We ran HSE06 on N on O's site in bixbyite In2O3 [Ia-3] (charge 0, spin 1/2, about C1 symmetry, nucleus: In with 5 O at 2.17 to 2.21 Å and 1 N at 2.19 Å, 2.19 Å from the atom with the most spin) (remark: the isotropic part lacks core polarization) and found that its ¹¹⁵In isotropic hyperfine constant is -164 MHz and its anisotropic ¹¹⁵In hyperfine interaction constant b (A∥ = a + 2b) is -2.44 MHz.
We ran PBEsol on HSE06 geometries on Ga-site Sn paired with a Ga monovacancy in IGZO (InGaZnO₄) [P2/m] (Ga and Zn ordered in rows, charge -1, spin 1/2, about C1 symmetry, nucleus: In with 6 O at 2.09 to 2.25 Å, 4.81 Å from the atom with the most spin) (remark: this charge is never the stable one; the isotropic part lacks core polarization) and found that its ¹¹⁵In isotropic hyperfine constant is -27.4 MHz and its anisotropic ¹¹⁵In hyperfine interaction constant b (A∥ = a + 2b) is 0.78 MHz.